HSE06 on r2SCAN geometries predicts that an O atom (bonded to 2 In and 1 Ga; 2.68 Å from the defect) at interstitial H (charge +1; as a hydroxyl; nearest metals In at 2.5 Å, Ga at 2.6 Å, In at 2.7 Å, In at 2.7 Å and In at 2.8 Å) in a-InGaZnO (In:Ga:Zn = 3:1:1) (remark: such values missed their lab check; a learned potential made the glass) has a quadrupole coupling C_Q of ¹⁷O of 5.81 MHz.
HSE06 on r2SCAN geometries gives an O atom (of a hydroxyl; neighbours Zn at 2.01 Å (which has 4 O), Ga at 2.15 Å (5 O), In at 2.30 Å (5 O); H at 0.993 Å; 0.99 Å from the defect) at interstitial H (charge +1; as a hydroxyl; nearest metals Zn at 2.5 Å, Ga at 2.6 Å, Zn at 2.6 Å, In at 2.6 Å and In at 2.8 Å) in reduced-density amorphous InGaZnO4 (ρ = 4.75 g cm⁻³) (remark: such values missed their lab check; a learned potential made the glass) a quadrupole coupling C_Q of ¹⁷O of -4.11 MHz and a field-gradient asymmetry η of 0.39.
HSE06 on r2SCAN geometries gives an O atom (bonded to 1 In and 2 Zn; 3.73 Å from the defect) at an O vacancy holding one H (charge -1; as H on metal; the missing O was bonded to 1 In, 1 Ga and 1 Zn; nearest metals Ga at 1.8 Å, Zn at 2.0 Å, In at 2.5 Å, Zn at 3.0 Å and Zn at 3.3 Å) in amorphous In-Ga-Zn oxide (In:Ga:Zn = 2:1:2) (remark: such values missed their lab check; a learned potential made the glass; it may ionize in a larger cell; metals trap two of the electrons, and in HSE06 such forms are almost never as stable as charge +1; includes a lasting rearrangement of the glass) a quadrupole coupling C_Q of ¹⁷O of 4.38 MHz.
LAK on r2SCAN geometries gives an O atom (bonded to 2 In and 1 Ga; 2.96 Å from the defect) at an O vacancy holding one H (charge +1; as H on metal; the missing O was bonded to 2 In and 1 Ga; nearest metals Ga at 1.8 Å, In at 2.6 Å, In at 2.6 Å, Ga at 2.9 Å and In at 3.6 Å) in indium gallium oxide (amorphous, 3 In per 1 Ga) (remark: such values missed their lab check; a learned potential made the glass) a quadrupole coupling C_Q of ¹⁷O of 3.47 MHz.
LAK on r2SCAN geometries gives an O atom (bonded to 3 In at 2.05 to 2.09 Å) in indium gallium oxide (amorphous, 1 In per 1 Ga) (quenched, defect-free, sample ID 4) (remark: such values missed their lab check; a learned potential made the glass) a quadrupole coupling C_Q of ¹⁷O of 4.04 MHz.
LAK on r2SCAN geometries gives an O atom (of a hydroxyl; neighbours Zn at 2.02 Å (which has 4 O), In at 2.23 Å (6 O), In at 2.50 Å (6 O); H at 0.993 Å; 0.99 Å from the defect) at interstitial H (charge +1; as a hydroxyl; nearest metals Zn at 2.1 Å, Zn at 2.4 Å, In at 2.6 Å, In at 2.7 Å and Zn at 2.7 Å) in indium zinc oxide (amorphous, 1 In per 3 Zn) (remark: such values missed their lab check; a learned potential made the glass; includes a lasting rearrangement of the glass) a quadrupole coupling C_Q of ¹⁷O of -4.21 MHz and a field-gradient asymmetry η of 0.61.
HSE06 on r2SCAN geometries predicts that an O atom (bonded to 3 In; 2.94 Å from the defect) at an O vacancy (charge 0; the missing O was bonded to 4 In; nearest metals In at 1.6 Å, In at 2.0 Å, In at 2.2 Å, In at 2.6 Å and Ga at 3.7 Å) in a-InGaZnO (In:Ga:Zn = 4:1:1) (remark: such values missed their lab check; a learned potential made the glass; it may ionize in a larger cell) has a quadrupole coupling C_Q of ¹⁷O of 5.26 MHz.
HSE06 on r2SCAN geometries gives an O atom (bonded to 2 In and 2 Ga; to 1 In and 2 Ga without the defect; 3.04 Å from the defect) at an O vacancy holding one H (charge +1; as H on metal; the missing O was bonded to 1 In, 1 Ga and 2 Zn; nearest metals In at 1.9 Å, Zn at 2.0 Å, Zn at 2.1 Å, Ga at 2.2 Å and Ga at 3.6 Å) in a-InGaZnO (In:Ga:Zn = 2:1:1) (remark: such values missed their lab check; a learned potential made the glass) a quadrupole coupling C_Q of ¹⁷O of 4.16 MHz.
LAK on r2SCAN geometries gives an O atom (bonded to 4 Zn; 3.90 Å from the defect) at an O vacancy (charge 0; the missing O was bonded to 4 Zn; nearest metals Zn at 1.5 Å, Zn at 1.6 Å, Zn at 2.3 Å, Zn at 2.4 Å and Zn at 3.6 Å) in gallium zinc oxide (amorphous, 1 Ga per 5 Zn) (remark: such values missed their lab check; a learned potential made the glass) a quadrupole coupling C_Q of ¹⁷O of -1.75 MHz.
DFT-r2SCAN predicts that an O atom (bonded to 2 Ga and 1 Zn; 3.91 Å from the defect) at interstitial H (charge +1; as a hydroxyl; nearest metals Ga at 2.4 Å, Ga at 2.5 Å, Zn at 2.8 Å, Zn at 2.9 Å and Zn at 3.3 Å) in amorphous Ga-Zn oxide (Ga:Zn = 2:1) (remark: such values missed their lab check; a learned potential made the glass; includes a lasting rearrangement of the glass) has a quadrupole coupling C_Q of ¹⁷O of 5.80 MHz and a field-gradient asymmetry η of 0.08.
r2SCAN with semicore states gives an O atom (bonded to 1 In and 3 Zn at 1.95 to 2.19 Å) in indium zinc oxide (amorphous, 1 In per 5 Zn) (quenched, defect-free, sample ID 2) (remark: such values missed their lab check; a learned potential made the glass) a quadrupole coupling C_Q of ¹⁷O of -2.48 MHz.
DFT-r2SCAN predicts that an O atom (bonded to 2 Ga and 1 Zn at 1.84 to 1.98 Å) in gallium zinc oxide (amorphous, 1 Ga per 1 Zn) (quenched, defect-free, sample ID 2) (remark: such values missed their lab check; a learned potential made the glass) has a quadrupole coupling C_Q of ¹⁷O of 4.50 MHz and a field-gradient asymmetry η of 0.17.
HSE06 on r2SCAN geometries predicts that an O atom (bonded to 1 In and 2 Ga; to 3 Ga without the defect; 1.99 Å from the defect) at an O vacancy (charge +2; the missing O was bonded to 2 In and 1 Ga; nearest metals Ga at 2.1 Å, In at 2.4 Å, In at 2.7 Å, Ga at 3.0 Å and Ga at 3.4 Å) in amorphous In-Ga oxide (In:Ga = 1:2) (remark: such values missed their lab check; a learned potential made the glass) has a quadrupole coupling C_Q of ¹⁷O of 6.70 MHz.
DFT-r2SCAN gives an O atom (bonded to 4 Ga at 2.00 to 2.05 Å) in Ga2O3 with an amorphous structure (quenched, defect-free, sample ID 4) (remark: such values missed their lab check; a learned potential made the glass) a quadrupole coupling C_Q of ¹⁷O of -1.13 MHz and a field-gradient asymmetry η of 0.68.
DFT-r2SCAN predicts that an O atom (bonded to 2 In, 1 Ga and 1 Zn; 2.82 Å from the defect) at an O vacancy (charge 0; the missing O was bonded to 1 In, 1 Ga and 1 Zn; nearest metals Ga at 1.5 Å, In at 1.7 Å, Zn at 2.3 Å, In at 3.2 Å and Zn at 3.4 Å) in a-InGaZnO (In:Ga:Zn = 4:2:3) (remark: such values missed their lab check; a learned potential made the glass) has a quadrupole coupling C_Q of ¹⁷O of 2.20 MHz and a field-gradient asymmetry η of 0.63.
LAK on r2SCAN geometries predicts that an O atom (bonded to 3 In; 2.93 Å from the defect) at an O vacancy (charge 0; the missing O was bonded to 3 In and 1 Zn; nearest metals Zn at 1.6 Å, In at 1.9 Å, In at 2.5 Å, In at 2.9 Å and In at 3.1 Å) in a-InGaZnO (In:Ga:Zn = 3:1:2) (remark: such values missed their lab check; a learned potential made the glass; it may ionize in a larger cell) has a quadrupole coupling C_Q of ¹⁷O of 5.16 MHz.
HSE06 on r2SCAN geometries gives an O atom (bonded to 1 In, 1 Ga and 1 Zn; to 1 Ga and 2 Zn without the defect; 3.73 Å from the defect) at an O vacancy (charge +2; the missing O was bonded to 1 Ga and 3 Zn; nearest metals Zn at 2.0 Å, Zn at 2.5 Å, Zn at 2.7 Å, Ga at 2.8 Å and Ga at 3.1 Å) in amorphous In-Ga-Zn oxide (In:Ga:Zn = 1:3:6) (remark: such values missed their lab check; a learned potential made the glass; includes a lasting rearrangement of the glass) a quadrupole coupling C_Q of ¹⁷O of 4.23 MHz.
HSE06 on r2SCAN geometries predicts that an O atom (bonded to 1 In, 1 Ga and 2 Zn; 2.74 Å from the defect) at an O vacancy holding one H (charge +1; as H on metal; the missing O was bonded to 2 In and 2 Zn; nearest metals Zn at 1.9 Å, In at 2.0 Å, In at 2.2 Å, Zn at 2.4 Å and Zn at 3.0 Å) in a-InGaZnO (In:Ga:Zn = 5:1:6) (remark: such values missed their lab check; a learned potential made the glass; the sign means little, as η is near 1) has a quadrupole coupling C_Q of ¹⁷O of -2.59 MHz.
LAK on r2SCAN geometries gives an O atom (bonded to 2 In, 1 Ga and 1 Zn; 2.66 Å from the defect) at interstitial H (charge -1; as H on metal; nearest metals In at 1.7 Å, Ga at 2.5 Å, Ga at 2.6 Å, Ga at 3.3 Å and Ga at 3.3 Å) in a-InGaZnO (In:Ga:Zn = 2:2:1) (remark: such values missed their lab check; a learned potential made the glass; the structure isn't a minimum in HSE06; usually not the lowest form at this charge) a quadrupole coupling C_Q of ¹⁷O of -2.28 MHz.
HSE06 on r2SCAN geometries gives an O atom (bonded to 2 Ga and 1 Zn at 1.80 to 2.10 Å) in amorphous In-Ga-Zn oxide (In:Ga:Zn = 1:3:2) (defect-free, quenched sample 4) (remark: such values missed their lab check; a learned potential made the glass) a quadrupole coupling C_Q of ¹⁷O of 5.79 MHz.
LAK on r2SCAN geometries gives an O atom (bonded to 2 In and 1 Ga; 3.23 Å from the defect) at interstitial H (charge -1; as a hydroxyl; nearest metals Zn at 2.4 Å, In at 2.5 Å, In at 2.5 Å, In at 2.6 Å and In at 2.9 Å) in a-InGaZnO (In:Ga:Zn = 2:3:1) (remark: such values missed their lab check; a learned potential made the glass; metals trap two of the electrons, and in HSE06 such forms are almost never as stable as charge +1; includes a lasting rearrangement of the glass) a quadrupole coupling C_Q of ¹⁷O of 4.44 MHz.
DFT-r2SCAN gives an O atom (bonded to 2 In and 1 Ga; 3.49 Å from the defect) at interstitial H (charge +1; as a hydroxyl; nearest metals In at 2.7 Å, In at 2.7 Å, In at 2.8 Å, In at 2.8 Å and In at 2.9 Å) in a-InGaZnO (In:Ga:Zn = 10:1:1) (remark: such values missed their lab check; a learned potential made the glass) a quadrupole coupling C_Q of ¹⁷O of 3.84 MHz and a field-gradient asymmetry η of 0.69.
r2SCAN with semicore states predicts that an O atom (bonded to 4 In at 2.08 to 2.33 Å) in amorphous In-Zn oxide (In:Zn = 1:1) (defect-free, quenched sample 4) (remark: such values missed their lab check; a learned potential made the glass) has a quadrupole coupling C_Q of ¹⁷O of -2.25 MHz.